Task: estimate the r2SCAN meta-GGA result for an Ag-for-Zn substitution neighboring a Li-for-Zn substitution in wurtzite ZnO (lowest formation energy configuration for each q) (remark: not checked against measurements).
Answer: P_min (q = 0), lowest principal value of the elastic dipole tensor Pij (P > 0 for expansion) 1.4 eV, P2 (q = 0), elastic dipole tensor eigenvalue with P1 ≤ P2 ≤ P3 (positive for expansion) 2.2 eV and largest principal value of the elastic dipole tensor in charge state 0 (positive for lattice expansion) 4.0 eV

Task: estimate the r2SCAN meta-GGA result for a Ga-for-Mg substitution neighboring a Ti-for-Mg substitution in MgO (space group No. 225) (lowest formation energy configuration for each q) (remark: the supercell may bias an open shell's anisotropy; not checked against measurements).
Answer: lowest principal elastic dipole moment at charge +1 and EF = Ev (positive sign: defect expands the lattice) 2.2 eV, middle principal elastic dipole moment at charge +1, Fermi level at VBM (sign convention: positive expands the crystal) 2.9 eV and maximum principal elastic dipole, charge +1, EF − E_VBM = 0 (positive for expansion) 5.7 eV

Q: What does DD-r2SCAN give for C on the Si site neighboring a C self-interstitial in 4H-SiC (space group No. 186) (lowest formation energy configuration for each q) (remark: not checked against measurements)?
A: The lowest principal elastic dipole moment at charge +2 and EF = Ev (positive sign: defect expands the lattice) is -10.7 eV, the middle principal elastic dipole moment at charge +2, Fermi level at VBM (sign convention: positive expands the crystal) is -9.3 eV and the maximum principal elastic dipole, charge +2, EF − E_VBM = 0 (positive for expansion) is 21.7 eV.

Task: estimate the DD-r2SCAN result for S on N's site next to interstitial H in wurtzite GaN (space group P63mc) (in its lowest form at each charge) (remark: not checked against measurements).
Answer: P_min (q = 0), lowest principal value of the elastic dipole tensor Pij (P > 0 for expansion) 19.7 eV, P2 (q = 0), elastic dipole tensor eigenvalue with P1 ≤ P2 ≤ P3 (positive for expansion) 20.2 eV and largest principal value of the elastic dipole tensor in charge state 0 (positive for lattice expansion) 22.8 eV

Task: estimate the r2SCAN meta-GGA result for a Sc-for-Al substitution in α-Al₂O₃ (space group No. 167) (lowest formation energy configuration for each q) (remark: not checked against measurements).
Answer: P_min (q = 0), lowest principal value of the elastic dipole tensor Pij (P > 0 for expansion) 10.4 eV, P2 (q = 0), elastic dipole tensor eigenvalue with P1 ≤ P2 ≤ P3 (positive for expansion) 13.5 eV and largest principal value of the elastic dipole tensor in charge state 0 (positive for lattice expansion) 13.5 eV

Q: What does DD-r2SCAN give for As on Ga's site next to Be on Ga's site in zinc-blende GaAs (space group F-43m) (in its lowest form at each charge)?
A: The P_min (q = 0), lowest principal value of the elastic dipole tensor Pij (P > 0 for expansion) is -2.9 eV, the P2 (q = 0), elastic dipole tensor eigenvalue with P1 ≤ P2 ≤ P3 (positive for expansion) is -2.9 eV and the largest principal value of the elastic dipole tensor in charge state 0 (positive for lattice expansion) is -1.4 eV.

Task: estimate the HSEsol result for a Mg-for-Si substitution neighboring an interstitial Li atom in α-quartz SiO₂ (lowest formation energy configuration for each q) (remark: the supercell may bias an open shell's anisotropy; not checked against measurements).
Answer: P_min (q = 0), lowest principal value of the elastic dipole tensor Pij (P > 0 for expansion) -0.6 eV, P2 (q = 0), elastic dipole tensor eigenvalue with P1 ≤ P2 ≤ P3 (positive for expansion) 4.3 eV and largest principal value of the elastic dipole tensor in charge state 0 (positive for lattice expansion) 10.2 eV

Task: estimate the GGA-PBEsol result for an interstitial Ru atom in HfSiO₄ (space group No. 141) (in the most stable geometry along its diffusion pathway) (remark: the supercell may bias an open shell's anisotropy; not checked against measurements).
Answer: lowest principal elastic dipole moment at charge +2 and EF = Ev (positive sign: defect expands the lattice) 7.6 eV, middle principal elastic dipole moment at charge +2, Fermi level at VBM (sign convention: positive expands the crystal) 10.2 eV and maximum principal elastic dipole, charge +2, EF − E_VBM = 0 (positive for expansion) 19.4 eV

Q: What does HSE06 hybrid DFT give for a N-for-O substitution neighboring an Y-for-Zr substitution in ordered Hf₀.₅Zr₀.₅O₂ (space group No. 7) (ordered phase of the alloy, minimum-energy defect configuration at each q) (remark: the supercell may bias an open shell's anisotropy; not checked against measurements)?
A: The lowest principal elastic dipole moment at charge +1 and EF = Ev (positive sign: defect expands the lattice) is 7.9 eV, the middle principal elastic dipole moment at charge +1, Fermi level at VBM (sign convention: positive expands the crystal) is 15.5 eV and the maximum principal elastic dipole, charge +1, EF − E_VBM = 0 (positive for expansion) is 23.6 eV.

Q: What does DD-r2SCAN give for a Ta-for-Ga substitution in CuAu-type In₀.₅Ga₀.₅As (ordered phase of the alloy, minimum-energy defect configuration at each q) (remark: not checked against measurements)?
A: The lowest principal elastic dipole moment at charge +2 and EF = Ev (positive sign: defect expands the lattice) is 0.8 eV, the middle principal elastic dipole moment at charge +2, Fermi level at VBM (sign convention: positive expands the crystal) is 6.9 eV and the maximum principal elastic dipole, charge +2, EF − E_VBM = 0 (positive for expansion) is 6.9 eV.

Q: What does HSE06 hybrid DFT give for Si on La's site next to Y on La's site in hexagonal La2O3 (space group P-3m1) (in its lowest form at each charge) (remark: not checked against measurements)?
A: The lowest principal elastic dipole moment at charge +1 and EF = Ev (positive sign: defect expands the lattice) is -17.5 eV, the middle principal elastic dipole moment at charge +1, Fermi level at VBM (sign convention: positive expands the crystal) is -15.4 eV and the maximum principal elastic dipole, charge +1, EF − E_VBM = 0 (positive for expansion) is 2.9 eV.

Task: estimate the HSE06 hybrid DFT result for a substitutional Al dopant neighboring a substitutional S dopant in diamond cubic Si (lowest formation energy configuration for each q).
Answer: lowest principal elastic dipole moment at charge +1 and EF = Ev (positive sign: defect expands the lattice) 1.6 eV, middle principal elastic dipole moment at charge +1, Fermi level at VBM (sign convention: positive expands the crystal) 2.5 eV and maximum principal elastic dipole, charge +1, EF − E_VBM = 0 (positive for expansion) 2.5 eV